Calculated properties

- Tl$_2$Pd (I4/mcm, tetragonal), Pt replacing Pd (PtPd), 1 in 8: HSE12 average DOS within approximately ±0.4 eV of the Fermi level 0.318 states/eV per atom
- Ca6RuO8 (I4/mmm), neutral H interstitial, 30-atom cell: HSE06 (remark: doubtful: the average over energy may be far from the value at the Fermi level itself, and can even change the other way) average DOS within approximately ±0.4 eV of the Fermi level 0.006 states/eV per atom
- ScBa$_2$P$_2$ (C2/c, monoclinic), neutral N interstitial defect (N$_{i}$), 30-atom cell: HSE03 average DOS within approximately ±0.4 eV of the Fermi level 0.511 states/eV per atom
- InZr$_3$ (P6$_3$/mmc, hexagonal), neutral In on the Zr site (InZr) (site 2 of 2), 32-atom cell: r2SCAN+D3(BJ)-ATM (remark: doubtful: the average over energy may be far from the value at the Fermi level itself, and can even change the other way) average DOS within approximately ±0.4 eV of the Fermi level 0.897 states/eV per atom